{"formula": "Ca2Rh3P", "sg": "R-3m", "xc": "anisotropic Eliashberg theory in PBEsol", "superconducting transition temperature from anisotropic Eliashberg theory [K]": 2.0}
{"formula": "Ba2MgMoN4", "sg": "P3121", "xc": "an independent-particle absorption spectrum (r2SCAN, shifted to HSE06's gap)", "refractive-index anisotropy at 589 nm": 0.048, "refractive index at a wavelength of 589 nm": 2.45, "theoretical blueshift of the optical absorption onset from the electronic band gap [eV]": 0.30}
{"formula": "Pb2HfO4", "sg": "Fmm2", "xc": "LDA", "E_form [eV atom⁻¹]": -2.3}
{"formula": "HgGaBSe4", "sg": "I-4", "case": "start: r²SCAN", "xc": "G₀W₀@r2SCAN", "lowest direct QP gap from one-shot GW starting from r2SCAN [eV]": 2.24, "r2SCAN-based G0W0 direct–fundamental gap difference [eV]": 0.01}